First-principles data

The (100) surface of W2MoSi6 (space group Fmmm) (4.6 Å film) was studied in DFT-PBE, where its density of electronic states g(E) within roughly 0.2 eV on either side of the Fermi level equals 0.566 states/eV per atom.